Within DFT-PBEsol, Zr4MoAl3 [I4/mmm] (remark: doubtful: it relaxed to a cell whose proportions differ from the given one's by over 8%) is found to have a second-order elastic constant C33 of 136.9 GPa, a second-order elastic constant C44 of 92.39 GPa, a polycrystalline Poisson's ratio ν (Hill average) of 0.338, a longitudinal wave speed c_L in a polycrystal of 5.477 km/s, a transverse acoustic velocity v_T in polycrystalline form of 2.709 km/s and an elastic Debye temperature θ_D of 341.6 K.
HfMoSi [P-62m] was studied in DFT-PBEsol, where its second-order elastic constant C33 equals 262.4 GPa, its second-order elastic constant C44 equals 118.0 GPa, its polycrystalline Poisson's ratio ν (Hill average) equals 0.291, its longitudinal wave speed c_L in a polycrystal equals 5.578 km/s, its transverse acoustic velocity v_T in polycrystalline form equals 3.030 km/s and its elastic Debye temperature θ_D equals 398.3 K.
Within DFT-PBEsol, InGa5P3As3 [P3m1] is found to have a second-order elastic constant C33 of 151.0 GPa, a second-order elastic constant C44 of 37.58 GPa, a polycrystalline Poisson's ratio ν (Hill average) of 0.253, a hardness (Vickers, empirical estimate) of 6.470 GPa, a longitudinal wave speed c_L in a polycrystal of 5.158 km/s and a transverse acoustic velocity v_T in polycrystalline form of 2.967 km/s.
Within DFT-PBEsol, HfNbCS [P-6m2] is found to have a second-order elastic constant C33 of 355.9 GPa, a second-order elastic constant C44 of 156.5 GPa, a polycrystalline Poisson's ratio ν (Hill average) of 0.238, a longitudinal wave speed c_L in a polycrystal of 6.311 km/s, a transverse acoustic velocity v_T in polycrystalline form of 3.699 km/s and an elastic Debye temperature θ_D of 508.1 K.
Sr2CrO2Cl2 [I4/mmm] was studied in DFT-PBEsol (remark: not the ground state), where its second-order elastic constant C33 equals 72.21 GPa, its second-order elastic constant C44 equals 27.34 GPa, its largest atomic spin magnetic moment equals 3.034 μB, its polycrystalline Poisson's ratio ν (Hill average) equals 0.248, its longitudinal wave speed c_L in a polycrystal equals 5.210 km/s and its transverse acoustic velocity v_T in polycrystalline form equals 3.015 km/s.
Within DFT-PBEsol, LaPtP [I41md] is found to have a second-order elastic constant C33 of 223.0 GPa, a second-order elastic constant C44 of 46.63 GPa, a direction-averaged Drude plasma frequency of 2.567 eV, an unscreened plasma energy in the basal plane of 2.894 eV, a Drude ħω_p (c-axis component) of 1.738 eV and a direction-averaged resistivity scaling figure of merit (ρ_0λ) of 27.72 10⁻¹⁶ Ω m².
Within DFT-HSE06, SrLaCo2N2 [P-4m2] (remark: doubtful: a missing or small moment may come from starting with too little spin, or none) is found to have a second-order elastic constant C33 of 190.5 GPa and a second-order elastic constant C44 of 37.78 GPa.
ZrTi2CuGa2 [I4/mmm] was studied in DFT-PBEsol, where its second-order elastic constant C33 equals 185.4 GPa, its second-order elastic constant C44 equals 91.94 GPa, its polycrystalline Poisson's ratio ν (Hill average) equals 0.301, its longitudinal wave speed c_L in a polycrystal equals 5.465 km/s, its transverse acoustic velocity v_T in polycrystalline form equals 2.916 km/s and its elastic Debye temperature θ_D equals 388.0 K.
Within DFT-PBEsol, CaLaNO [R3m] is found to have a second-order elastic constant C33 of 183.6 GPa, a second-order elastic constant C44 of 55.98 GPa, a polycrystalline Poisson's ratio ν (Hill average) of 0.274, a longitudinal wave speed c_L in a polycrystal of 5.968 km/s, a transverse acoustic velocity v_T in polycrystalline form of 3.329 km/s and an elastic Debye temperature θ_D of 436.3 K.
V3Re5 [P4/mmm] was studied in DFT-HSE06, where its second-order elastic constant C33 equals 598.6 GPa, its second-order elastic constant C44 equals 177.0 GPa, its polycrystalline Poisson's ratio ν (Hill average) equals 0.271, its longitudinal wave speed c_L in a polycrystal equals 6.033 km/s, its transverse acoustic velocity v_T in polycrystalline form equals 3.379 km/s and its elastic Debye temperature θ_D equals 466.0 K.
Within DFT-PBEsol, Cd2SnSiAs4 [I-42m] is found to have a second-order elastic constant C33 of 88.72 GPa, a second-order elastic constant C44 of 33.61 GPa, a polycrystalline Poisson's ratio ν (Hill average) of 0.319, a longitudinal wave speed c_L in a polycrystal of 4.138 km/s, a transverse acoustic velocity v_T in polycrystalline form of 2.135 km/s and an elastic Debye temperature θ_D of 241.0 K.
Ge3S2Se4 [P-3m1] was studied in DFT (LDA), where its second-order elastic constant C33 equals 32.62 GPa, its second-order elastic constant C44 equals 10.75 GPa and its polycrystalline Poisson's ratio ν (Hill average) equals 0.287.